Calculated properties

Q: What does r2SCAN+rVV10 give for 4H-SiC(000-1) with one H on each top C atom, after adsorbing 2.0 HCl per nm² (simulation cell with a 0.98 nm² cross-section parallel to the surface) (remark: a rebuilt layer, which a real surface needn't reach; on the hexagonally stacked one of this polytype's two terraces)?
A: The mean Bader charge before modification of surface C bonded to 1 H of the added atoms is -2.89 e, the average Bader charge on surface C atoms with 1 added H, after surface modification is -2.15 e, the initial mean bond distance to back-bonded Si neighbors, intact bonds, for surface C that takes up 1 added H is 1.884 Å and the final mean length of surviving C–Si back bonds at surface C coordinated by 1 added H is 1.867 Å.

Q: What does HSE06 hybrid DFT give for F at an interstitial site adjacent to a S-for-O substitution (F_i–S_O) in low quartz (SiO2) (charge 0, spin 1/2, about C1 symmetry, nucleus: O with 2 Si at 1.61 to 1.62 Å, 2.88 Å from the atom with the most spin)?
A: The ¹⁷O Fermi contact term is -14.0 MHz, the anisotropic ¹⁷O hyperfine coupling constant b (A∥ = a + 2b) is -3.56 MHz, the C_Q(¹⁷O) is -5.45 MHz, the EFG asymmetry parameter η is 0.19, the atomic spin population (Voronoi partitioning) is 0.026 electrons and the s-orbital spin population in the atom's PAW sphere is 0.002 electrons.

Task: estimate the rev-vdW-DF2 result for a bilayer of GaSe-type In2SeTe (Se-In-In-Te from the bottom) sliding from AbbA BccB to AbbA CaaC stacking (sites lettered from the bottom, anions in capitals) (remark: not checked against measurements).
Answer: lattice constant (fixed at the monolayer value) 4.183 Å, change in the electrostatic potential discontinuity, top-side minus bottom-side vacuum 34.6 mV and 2D switchable OOP polarization (half the absolute change in dipole moment per area) 0.153 pC/m

Task: estimate the r2SCAN+rVV10 result for Ta(NMe2)5 adsorbed on bare θ-TaN(0001), ending in Ta (molecular adsorption, coverage 1.12 nm⁻²) (remark: the surface is metastable, as it has a lower form; at best metastable, as a reacted form is lower in r2SCAN+rVV10).
Answer: shortest C_ads–Ta_surf bond distance 2.66 Å, shortest N_ads–Ta_surf bond distance 2.27 Å, shortest H_ads–Ta_surf bond distance 2.03 Å, largest change in d(Ta–N) from the free to the adsorbed molecule 0.363 Å, largest change in d(C–H) from the free to the adsorbed molecule 0.040 Å and largest change in d(C–N) from the free to the adsorbed molecule 0.027 Å

Q: What does PBE0-D3(BJ) on r2SCAN+rVV10 geometries give for one H2O molecule in amorphous GeS2 (at one cell's lowest site, centred 2.49 Å from the nearest atom of the undisturbed glass, closest contact O to Ge 1.94 Å) (remark: not checked against measurements; a learned potential made the glass)?
A: The solution energy (relative to the free gas, negative if bound) is -1.41 eV.

Q: What does harmonic transition-state theory on optB88-vdW//rev-vdW-DF2 give for the reaction Ni(iPr-dad)2* → Ni(CH3CH(CH3)NCHCHNC(CH3)CH3)(iPr-dad)* + H* on Al-terminated Ni2Al3(10-11) (iPr-dad: 1,4-diisopropyl-1,4-diazabutadiene) (remark: the same calculation in rev-vdW-DF2 missed its lab check on barriers; a reactant or product has no intact minimum)?
A: The log10 of the forward rate constant in s⁻¹ at 200 °C is 2.2, the log10 of the forward rate constant in s⁻¹ at 300 °C is 3.9, the log10 of the forward rate constant in s⁻¹ at 400 °C is 5.1 and the log10 of the reaction probability per incident gas molecule at 300 °C is 0.0.

Task: estimate the binary-encounter-Bethe (BEB) theory on G0W0 levels//ωB97X-D3(BJ) result for gaseous Be(OH)2 (name: dihydroxoberyllium) (remark: this method missed its lab check).
Answer: maximum total electron-impact ionization cross section 5.67 Å²

Q: What does r2SCAN molecular dynamics give for the recoil ejection of WH from the surface of H-modified W(110) (14.2 H nm⁻² added to the bare surface) (outward normal recoil on the WH moiety as a whole, bridging ligands shared with neighbours included, surface coordination 10 W-W/2 W-H/2 H-W, W 1.10 Å down from the highest atom, 0.85 nm² surface cell, 0 K) (remark: this method missed its lab check on differences between elements' cohesive energies; it probably has to squeeze past another atom)?
A: The threshold recoil energy (at which the W leaves as W) is 11.2 eV.

Task: estimate the PBEsol ΔSCF on r2SCAN+rVV10 geometries result for a C atom (in C5H5; bonded to H and 2 C; C-C 1.42 Å) of the adsorbed product of the step MgCp2 → Mg(C5H5)* + C5H5* on bare Si(100) p(2×2) surface with tilted dimers (surface concentration Γ = 0.85 nm⁻²) (remark: not checked against measurements; the product may have lower forms; less sure, as electrons probably drifted into a level that the hole pulls down).
Answer: C 1s binding energy shift relative to C bonded to H, 2 C and Mg in gas-phase MgCp2 -0.76 eV

Task: estimate the r2SCAN meta-GGA result for Hf in the Mo Σ17 (530)[001] symmetric tilt GB (bcc) (replacing Mo at the most open boundary site, coverage of one solute atom per 0.87 nm²) (remark: this method missed its lab check).
Answer: energy of the segregated solute minus that of the solute on a substitutional site in bulk Mo -0.52 eV

Task: estimate the r2SCAN+rVV10 result for the reaction Sb (adatom) + As (top layer) → Sb (top layer) + As (adatom) (an adatom's exchange into the top layer) on clean InAs(110) (1.57 nm² cell).
Answer: Bader charge on the reacting As atom in the transition state -0.61 e and Bader charge on the reacting Sb atom in the transition state -0.12 e

Q: What does LAK ΔSCF on r2SCAN geometries give for an O atom (neighbours Ga at 1.86 Å (which has 4 O), Ga at 1.91 Å (4 O), Ga at 2.03 Å (4 O); 1.69 Å from the defect) at an O vacancy (charge +2; the missing O was bonded to 3 Ga; nearest metals Ga at 2.2 Å, Ga at 2.3 Å, Ga at 2.3 Å, Ga at 3.4 Å and In at 3.4 Å) in amorphous In-Ga oxide (In:Ga = 1:5) (remark: not checked against measurements; a learned potential made the glass; without the cell's charged background, about 0.2 eV higher per unit of positive charge)?
A: The E_B(O 1s) − ⟨E_B(O 1s, defect-free film)⟩ is 0.81 eV.

Task: estimate the r2SCAN meta-GGA result for an O atom (bonded to 1 In and 2 Ga; to 2 In and 1 Ga without the defect; 2.58 Å from the defect) at an O vacancy holding two H (charge 0; as two H on metals; the missing O was bonded to 3 Ga; nearest metals Ga at 2.1 Å, Ga at 2.3 Å, Ga at 2.9 Å, Zn at 3.0 Å and Ga at 3.2 Å) in In-Ga-Zn oxide (amorphous, 1:4:1 metal atomic ratio) (remark: such values missed their lab check; a learned potential made the glass; includes a lasting rearrangement of the glass).
Answer: ¹⁷O quadrupole coupling constant (C_Q) 3.36 MHz and EFG asymmetry parameter η 0.53

Task: estimate the LAK on r2SCAN geometries result for a Zn atom (bonded to 4 O at 1.95 to 2.10 Å) in amorphous gallium-zinc oxide (5:1 Ga:Zn) (pristine, quenched model 7) (remark: such values missed their lab check; a learned potential made the glass; the sign means little, as η is near 1).
Answer: ⁶⁷Zn NMR quadrupolar coupling parameter C_Q 18.0 MHz

Task: estimate the r2SCAN meta-GGA result for Sn on Hf's site next to Ta on Hf's site in monoclinic HfO2 (P21/c) (net spin 0 μB at charge -1 and 1 μB at charge -2, in a metastable form at charge -1) (remark: from an extrapolated curve; such values missed their lab check).
Answer: lattice relaxation energy in charge state -2, starting from the relaxed structure of charge state -1 0.71 eV and S (q = -2, from the q = -1 geometry) 15

Q: What does r2SCAN meta-GGA give for interstitial O near the interfaces of the HfO2/SiO2 stack on Si(110) (2.3 Å into the amorphous HfO2 from interface 3, the second interface of SiO2 with HfO2, bonded to 3 Hf + 1 O at charge 0, bonded to 2 Hf at charge -2, Fermi level at the VBM of Si, against O2 molecules) (remark: one site in one model; not checked against measurements)?
A: The formation energy of the defect with charge q = 0 is 0.58 eV.

Task: estimate the r2SCAN+rVV10//rev-vdW-DF2 result for the reaction Rh(C2H4)2(acac)* + O* → Rh(CH3C(O)CHC(CH2)O)(C2H4)2* + OH* on Rh(111) precovered with 7.6 O per nm² (1.57 nm² cell, acac: acetylacetonate) (remark: the same calculation in rev-vdW-DF2 missed its lab check on clean surfaces' barriers; the layer has a lower arrangement that the search missed; the layer rearranges into a higher form than its reference, and a lower one may exist; the search may have missed a lower arrangement of the layer; the slab's lower magnetic state isn't used; it binds differently on the clean surface; the clean surface's cell may differ in width).
Answer: E_TS(covered) − E_TS(clean), both relative to the gas phase 1.84 eV

Task: estimate the HSE06-D3(BJ)//r2SCAN+rVV10 result for the etch step SF4(g) → F (on 1 Si) + SF3 (on 1 Ge) (SF4 breaking its S-F bond) on Si0.5Ge0.5(100) p(2×2), clean, with buckled (asymmetric) dimers (computational cell spanning 1.22 nm² in the surface plane) (remark: not checked against measurements; one random arrangement of the alloy).
Answer: adsorption energy E_ads before reaction (negative = exothermic) -0.40 eV and reaction energy from separated reactants to product -3.54 eV

Task: estimate the DD-r2SCAN result for Cd on Ga's site next to a vacancy of Ga in wurtzite GaN (P63mc) (net spin 2 μB at charge 0 and 3 μB at charge -1, in a metastable form at charge 0) (remark: the same atoms are lower as another defect; may be a broken-symmetry spin state; the spin is unsure; the carrier changes its orbital on the way; from an extrapolated curve; such barriers missed their lab check, and real ones can be far lower).
Answer: height of the crossing point above the initial-state minimum in the configuration coordinate diagram, hole capture at q = -1 0.25 eV

Task: estimate the r2SCAN molecular dynamics result for the recoil ejection of AlCl2 from the surface of Cl-modified Al(111) (10.9 Cl nm⁻² added to the bare surface) (one run with AlCl2 recoiling as a unit at an initial 3.154 eV along the outward normal, bound to the surface by 2 Al–Cl bonds, its Al starting 1.96 Å below the uppermost atom, 0.83 nm² supercell at 0 K).
Answer: increase in potential energy at t = 666.4 fs 2.03 eV

Q: What does PBEsol + Landauer transport give for carbon at the symmetric [1-10] tilt boundary Σ3 (112) of fcc iridium (interstitial solute, 5.52×10¹⁴ atoms/cm²) (remark: the same calculation in r2SCAN missed its lab check on pure metals' clean boundaries; the solute changed the boundary's structure; may not be converged)?
A: The excess specific resistance relative to the clean boundary is 0.031 fΩ m², the RA is 0.594 fΩ m², the R̄ is 54.5 % and the Landauer conductance per unit cross-sectional area is 0.9172 ×10¹⁵ S/m².

Q: What does r2SCAN meta-GGA give for P42/nmc-phase Hf0.5Zr0.5O2 whose cation sites are 6.25% Sr and whose O sites are 3.12% vacant, the vacancies compensating the dopant (-2% biaxial strain relative to the polar phase's (111) plane, lowest-energy orientation for this phase, one Hf15Zr15Sr2O62 SQS cell) (remark: the same calculation in r2SCAN+rVV10 missed its lab check; the tetragonal cell is distorted, and is tetragonal only on average)?
A: The ΔE relative to the polar Pca2_1 film is -34.9 meV per formula unit.

Q: What does r2SCAN meta-GGA give for AlAs (F-43m) with Se on 6.25% of the As sites (1.4×10²¹ cm⁻³) (periodic array of neutral dopants, at the undoped r2SCAN lattice, no spin-orbit coupling) (remark: the same calculation in HSE06 missed its lab check)?
A: The optical mass for the same number of electrons added to the frozen bands of the undoped host is 0.440 m₀ and the unscreened intraband plasma energy ħω_p of the dopant-free host with the Fermi level rigidly shifted to the same electron density is 2.07 eV.

Q: What does HSE06 on r2SCAN geometries give for an O atom (bonded to 3 In and 1 Zn; 3.66 Å from the defect) at an O vacancy (charge 0; the missing O was bonded to 3 In; nearest metals In at 1.6 Å, In at 2.0 Å, In at 2.1 Å, Zn at 3.6 Å and Zn at 3.6 Å) in amorphous indium-zinc oxide (2:1 In:Zn) (remark: such values missed their lab check; a learned potential made the glass)?
A: The ¹⁷O quadrupole coupling constant (C_Q) is 2.22 MHz.

Q: What does optB88-vdW//rev-vdW-DF2 give for H2* dissociation to 2 H* on Ru(0001) + 1.9 Me-amd/nm² (1.59 nm² cell, Me-amd: N,N'-dimethylacetamidinate) (remark: not checked against measurements)?
A: The ΔE of reaction with adsorbates at infinite separation is -0.73 eV.

Task: estimate the PBEsol on HSE06 geometries result for a Sc-for-Zr substitution adjacent to a Cl-for-O substitution (Sc_Zr–Cl_O) in monoclinic ZrO2 (charge +1, spin 1/2, on the O site with 3 Zr at a mean 2.09 Å, about C1 symmetry, nucleus: Zr with 7 O at 2.06 to 2.26 Å, 2.26 Å from the atom with the most spin) (remark: this charge is never the stable one).
Answer: quadrupolar coupling constant of ⁹¹Zr -26.9 MHz and atomic spin population (Voronoi partitioning) -0.006 electrons

Task: estimate the r2SCAN on HSE06 geometries result for an Y-for-Zr substitution adjacent to a La-for-Zr substitution (Y_Zr–La_Zr) in ZrHfO4 (Pc) (polar orthorhombic phase, Hf and Zr in alternate (001) planes, charge -1, spin 1/2, about C1 symmetry, nucleus: Y with 8 O at 2.14 to 2.92 Å, part of the defect, 2.23 Å from the atom with the most spin) (remark: this charge is never the stable one; the isotropic part lacks core polarization).
Answer: isotropic hyperfine constant a of yttrium-89 6.60 MHz and axial component b of the ⁸⁹Y hyperfine tensor (where A∥ = a + 2b) -0.50 MHz

Q: What does r2SCAN+rVV10 give for (0001)-oriented wurtzite Al0.67Sc0.33N between short-circuited tantalum-terminated TaN(111) electrodes (8 cation planes thick, ordered alloy with zigzag chains of the rarer cation, rock-salt TaN strained to fit the film, abrupt single-domain model, polarized from bottom to top, with one N vacancy in the outermost layer at the bottom interface, one per 55 Å², neutral cell) (remark: not checked against measurements; the electrode is strained by up to 5.4%; an electrode reconstructed)?
A: The distance from the removed atom's site to the nearest tantalum after ionic relaxation is 1.97 Å, the distance from the removed atom's site to the nearest scandium after ionic relaxation is 2.04 Å, the distance from the removed atom's site to the nearest nitrogen after ionic relaxation is 2.84 Å and the distance from the removed atom's site to the nearest aluminum after ionic relaxation is 1.78 Å.

Q: What does r2SCAN meta-GGA give for N diffusion along the Σ13 (320)[001] symmetric tilt grain boundary in fcc Cu (remark: this method missed its lab check)?
A: The segregation energy referenced to the solute's lowest-energy site in bulk Cu (negative values favor segregation) is -0.78 eV.

Task: estimate the PBEsol on HSE06 geometries result for a Si vacancy (charge +1; spin moment 1 μB; 5.3 Å into the 4H-SiC from the interface; nearest its centre are C at 0.5 Å, C at 1.7 Å and C at 1.7 Å) in a stack of SiO2 on a 4H-SiC(11-20) substrate (remark: atoms' shifts narrowly missed their lab check; one small model of the interface; atoms move off their sites).
Answer: initial-state contribution to the defect-induced C 1s binding-energy shift of an atom 0.5 Å from the defect's center 2.59 eV, mean defect-induced chemical shift of the carbon 1s binding energy (initial state, 2 atoms, lower-valued of 2 environments at 1.7 Å from the defect centre) 1.07 eV, change in C 1s binding energy on introducing the defect (initial-state model, single atom, higher in value of 2 kinds of site 1.7 Å from the defect centre) 1.13 eV, defect-caused initial-state shift of the Si 2p binding energy averaged over the 3 atoms 3.0 Å from the defect's center that form the 3rd highest-valued of 3 sorts there 0.38 eV, initial-state Si 2p core-level shift (CLS) in binding energy due to the defect for a single atom at 3.0 Å from its centre (2nd highest in value of 3 inequivalent sites there) 0.45 eV and initial-state ΔBE(Si 2p) due to the defect (single atom, highest ΔBE of 3 site types 3.0 Å from defect center) 0.60 eV

Task: estimate the HSE06 ΔSCF on r2SCAN+rVV10 geometries result for a surface Ga atom (bonded to 3 O, and to Cl of the adsorbate; 0.2 Å below the adsorbate-free surface's top heavy atom; one of 2 alike) beside reacted BCl3 (split into BCl2 (on Ga and O) and Cl (on Ga)) on bare (010) β-Ga2O3 (surface concentration Γ = 0.73 nm⁻²) (remark: its lab check passed, but had no case like this; the surface is metastable, as it has a lower form; its calibration, in a metal, may not carry over; other products may be lower).
Answer: E_B(Ga 2p3/2) (adsorbate-free surface E_vac = 0, calibrated to one experimental line) 1123.29 eV

Q: What does binary-encounter-Bethe (BEB) theory on G0W0 levels//ωB97X-D3(BJ) give for gaseous ReO2(NH2) (name: amidodioxorhenium) (remark: not checked against measurements)?
A: The electron-impact total ionization cross section (TICS) at 70 eV is 10.7 Å², the electron-impact total ionization cross section (TICS) at 100 eV is 10.7 Å², the electron-impact total ionization cross section (TICS) at 200 eV is 8.96 Å², the electron-impact total ionization cross section (TICS) at 500 eV is 5.49 Å² and the electron-impact total ionization cross section (TICS) at 1000 eV is 3.39 Å².